Calculated properties

Al13Os4 in No. 12, migration of the Al interstitial, path: the easiest that leads in all three directions / r²SCAN on a learned potential's paths / migration barrier Em for 3D percolation 1.36 eV
SmSeO3Cl in No. 62, interstitial H / r²SCAN with HSE06 band edges (remark: 4f levels left out) / (+1/0) CTL above the VBM 3.51 eV / (+1/0) CTL below the CBM 2.53 eV / (0/−1) CTL above the VBM 3.80 eV / (0/−1) CTL below the CBM 2.24 eV
Sn(O0.869S0.131)2 in No. 136, random solid solution / r2SCAN meta-GGA / E_f -1.53 eV/atom
Be2TeSe in I-42d, interstitial H / r²SCAN with HSE06 band edges / (+1/−1) CTL above the VBM 1.11 eV / (+1/−1) CTL below the CBM 1.84 eV